Computed values

DFT (LDA) predicts that ordered W0.5Mo0.5Ni [Pmm2, #25] ((100) plane strained biaxially by -0.8%) (remark: doubtful) has a Fermi-surface average of vF of 3.323 10⁵ m/s.
DFT-PBE predicts that FeCoPtNi [Pmmm, #47] ([001] axis strained by +1.6%, remaining dimensions unchanged) (remark: doubtful) has a Fermi-surface average of vF of 3.525 10⁵ m/s.
DFT (LDA) predicts that NaCl-type cadmium selenide has a Fermi-surface average of vF of 4.582 10⁵ m/s.
DFT (LDA) predicts that AuIn3 [C2/m, #12] (remark: doubtful) has a Fermi-surface average of vF of 9.494 10⁵ m/s.